## low-density amorphous InGaZnO4 (5.53 g/cm³), O atom (bonded to 2 In, 1 Ga and 1 Zn; 3.44 Å from the defect) at interstitial H (charge +1; as a hydroxyl; nearest metals Zn at 2.3 Å, Ga at 2.4 Å, Zn at 2.8 Å, Zn at 2.9 Å and Zn at 3.1 Å)
HSE06 on r2SCAN geometries results
remark: such values missed their lab check; a learned potential made the glass
quadrupole coupling C_Q of ¹⁷O: -2.42 MHz

## amorphous In-Ga-Zn oxide (In:Ga:Zn = 2:2:1), O atom (bonded to 1 In and 2 Ga; 2.66 Å from the defect) at interstitial H (charge +1; as a hydroxyl; nearest metals Ga at 2.3 Å, Zn at 2.6 Å, Ga at 2.9 Å, In at 3.1 Å and Ga at 3.2 Å)
LAK on r2SCAN geometries results
remark: such values missed their lab check; a learned potential made the glass; includes a lasting rearrangement of the glass
quadrupole coupling C_Q of ¹⁷O: 4.40 MHz

## amorphous In-Ga-Zn oxide (In:Ga:Zn = 4:2:3), O atom (bonded to 2 In and 1 Ga; 2.89 Å from the defect) at an O vacancy holding two H (charge +2; as one H on metal and a hydroxyl; the missing O was bonded to 3 In; nearest metals In at 2.1 Å, In at 2.5 Å, Zn at 2.8 Å, In at 2.9 Å and Zn at 3.4 Å)
DFT-r2SCAN results
remark: such values missed their lab check; a learned potential made the glass
quadrupole coupling C_Q of ¹⁷O: 5.12 MHz
field-gradient asymmetry η: 0.36

## non-crystalline In–Ga–Zn oxide with [In]:[Ga]:[Zn] = 1:3:2, O atom (bonded to 2 In and 1 Ga; 3.81 Å from the defect) at an O vacancy (charge 0; the missing O was bonded to 3 In and 1 Ga; nearest metals Ga at 1.7 Å, In at 2.2 Å, In at 2.5 Å, In at 2.6 Å and Zn at 3.1 Å)
DFT-r2SCAN results
remark: such values missed their lab check; a learned potential made the glass
quadrupole coupling C_Q of ¹⁷O: 4.58 MHz
field-gradient asymmetry η: 0.28

## amorphous In-Ga-Zn oxide (In:Ga:Zn = 10:1:1), O atom (bonded to 3 In; 2.67 Å from the defect) at interstitial H (charge -1; as H on metal; nearest metals In at 1.8 Å, In at 2.0 Å, Ga at 3.2 Å, In at 3.3 Å and Zn at 3.5 Å)
DFT-r2SCAN results
remark: such values missed their lab check; a learned potential made the glass; usually not the lowest form at this charge
quadrupole coupling C_Q of ¹⁷O: 4.48 MHz
field-gradient asymmetry η: 0.37

## amorphous In-Ga-Zn oxide (In:Ga:Zn = 1:1:2), O atom (bonded to 2 Ga and 1 Zn; 3.65 Å from the defect) at interstitial H (charge -1; as a hydroxyl; nearest metals Zn at 2.3 Å, Zn at 2.3 Å, Ga at 2.5 Å, Ga at 2.8 Å and In at 3.0 Å)
HSE06 on r2SCAN geometries results
remark: such values missed their lab check; a learned potential made the glass; metals trap two of the electrons, and in HSE06 such forms are almost never as stable as charge +1; the sign means little, as η is near 1
quadrupole coupling C_Q of ¹⁷O: 5.48 MHz

## amorphous In-Ga-Zn oxide (In:Ga:Zn = 1:2:1), O atom (bonded to 2 Ga and 1 Zn; 2.77 Å from the defect) at interstitial H (charge -1; as H on metal; nearest metals Zn at 1.7 Å, Ga at 1.9 Å, Ga at 2.5 Å, Ga at 2.8 Å and Zn at 3.1 Å)
LAK on r2SCAN geometries results
remark: such values missed their lab check; a learned potential made the glass; usually not the lowest form at this charge; includes a lasting rearrangement of the glass
quadrupole coupling C_Q of ¹⁷O: 4.76 MHz

## non-crystalline In–Ga–Zn oxide with [In]:[Ga]:[Zn] = 5:1:3, O atom (bonded to 1 In, 1 Ga and 2 Zn; 2.81 Å from the defect) at interstitial H (charge -1; as a hydroxyl; nearest metals Ga at 2.4 Å, Ga at 2.6 Å, Zn at 2.6 Å, In at 2.7 Å and In at 2.8 Å)
HSE06 on r2SCAN geometries results
remark: such values missed their lab check; a learned potential made the glass; it may ionize in a larger cell; metals trap two of the electrons, and in HSE06 such forms are almost never as stable as charge +1; includes a lasting rearrangement of the glass
quadrupole coupling C_Q of ¹⁷O: 3.57 MHz